Computed values

r2SCAN predicts that InPO4 (P6222) has a heat of formation of -2.1 eV atom⁻¹.
r2SCAN+rVV10 with HSE06 band edges predicts that Im-3m Ta(110) on P2/c MgWO4(010) (remark: this method failed a lab check: a barrier's change between two metals on one substrate) has an n-SBH of 0.474 eV and a p-SBH of 4.34 eV.
r2SCAN predicts that Hf2La2O7 pyrochlore (331) (remark: may be polar) has a surface energy of 1.4 J m⁻².
r2SCAN gives Hf4InN3 (P63/mmc) a volume per atom of 14 Å^3/atom.
r2SCAN+rVV10 predicts that Pnma PtGe (101)/P63/mmc SrCuAs (11-20) (remark: this method failed a lab check: work of separation) has a separation work of 1.87 J m⁻².
r2SCAN+rVV10 with HSE06 band edges gives I-42d CuBS2 (101) covered by P42/mnm TiO2 (110) a VBO (TiO2 relative to CuBS2) of -2.19 eV and a CBO (TiO2 relative to CuBS2) of -1.56 eV.
r2SCAN+rVV10 with HSE06 band edges gives R-3c Cr2O3(01-12) on R-3c Fe2O3(01-12), fit 2 a VBO (Cr2O3 relative to Fe2O3) of -0.180 eV and a CBO (Cr2O3 relative to Fe2O3) of 0.921 eV.
r2SCAN+rVV10 with HSE06 band edges gives Fm-3m Co (110) on a P21/c La2SiO5 (100) substrate (remark: this method failed a lab check: a barrier's change between two metals on one substrate) an n-SBH of 2.15 eV and a p-SBH of 4.09 eV.
r2SCAN+rVV10 with HSE06 band edges predicts that Fd-3m Ge (110) covered by R-3m BaGeF6 (01-12) has a VBO (BaGeF6 relative to Ge) of -6.45 eV and a CBO (BaGeF6 relative to Ge) of 1.43 eV.
r2SCAN+rVV10 gives Au (111)/MgAl2O4 (001) (remark: this method failed a lab check: a work of adhesion's change between two substrates) an ideal work of separation (W_sep) of 0.680 J m⁻², an adhesion work (no more than twice the surface energy of the metal) of 0.682 J m⁻² and an angle of contact of 116 °.
r2SCAN predicts that Co2FeGa (Fm-3m) has a bulk elastic modulus of 203 GPa.
r2SCAN predicts that Ga6Fe6Sc (010) (Immm) has a surface energy of 1.7 J m⁻².
r2SCAN predicts that Ga4Sc3 (Immm) (remark: the magnetic order is undecided) has a magnetic moment of 0.0 μB per atom.
r2SCAN gives Zr2Ge (I4/mcm) a volume per atom of 20 Å^3/atom.
r2SCAN+rVV10 gives Pbcn Mo2C (010)/Fmmm Cs2P3 (001) a shortest interatomic distance across the interface of 3.37 Å and an interface dipole barrier of 2.94 eV.
HSE06 with r2SCAN's spin-orbit shift gives 1L-PtS2/1L-HfSeS a calculated band gap Eg of HfSeS of 1.41 eV and a calculated band gap Eg of PtS2 of 2.62 eV.
r2SCAN+rVV10 predicts that Fm-3m Rh(111) on Fm-3m Cs2SnCl6(111) has a shortest interatomic distance across the interface of 2.40 Å and an interface dipole barrier of 0.706 eV.
r2SCAN+rVV10 with HSE06 band edges predicts that Pnma LaRhO3 (100) covered by F-43m SiC (110) has a VBO (SiC relative to LaRhO3) of 0.296 eV and a CBO (SiC relative to LaRhO3) of 0.373 eV.
r2SCAN+rVV10 with HSE06 band edges predicts that Fd-3m Ge (100) covered by P4/nmm NdSF (001) (remark: 4f levels left out) has a VBO (NdSF relative to Ge) of -2.47 eV and a CBO (NdSF relative to Ge) of -1.09 eV.
r2SCAN+rVV10 with HSE06 band edges gives P21/c As2Se3(010) on P63/mmc MoSe2(0001), fit 2 a VBO (As2Se3 relative to MoSe2) of -0.267 eV and a CBO (As2Se3 relative to MoSe2) of 0.296 eV.
HSE06 with r2SCAN's spin-orbit shift gives 1L-ZrNI/1L-PbI2 a calculated band gap Eg of PbI2 of 2.54 eV and a calculated band gap Eg of ZrNI of 1.17 eV.
r2SCAN+rVV10 predicts that Fm-3m TiN(100) on I4/mcm BaTe2(101) (remark: this method failed a lab check: work of separation) has a separation work of 0.906 J m⁻².
r2SCAN+rVV10 predicts that Fd-3m Si (100)/Pnma YScO3 (100), fit 3 has a separation work of 1.61 J m⁻², a shortest interatomic distance across the interface of 1.71 Å and an interface dipole barrier of 1.91 eV.
r2SCAN+rVV10 gives Pm-3m NdHg (111)/Fm-3m HfO2 (111) a shortest interatomic distance across the interface of 2.31 Å and an interface dipole barrier of 0.501 eV.